TcSrO3 (C2/m), (001) facet, film thickness 8.2 Å / r2SCAN+rVV10 / ionization energy: 3.93 eV
CuRbC2 (P4/mmm), (110) facet, film thickness 12.6 Å / HSE06 / ionization energy: 5.26 eV
HgAg2I4 (I-42m), (101) facet, film thickness 11.3 Å / PBEsol / ionization energy: 5.80 eV
GaCuSr2O3S (P4/nmm), (100) facet, film thickness 7.7 Å / HSE12 / ionization energy: 4.13 eV